Calculated properties

## kesterite-type SnMgCu2Se4, (112) face
r2SCAN+rVV10 results
remark: may be polar
surface energy: 0.60 J/m²

## InAgTm2 in P4/mmm
DFT (r2SCAN) results
shear modulus: 34 GPa
Young's modulus: 89 GPa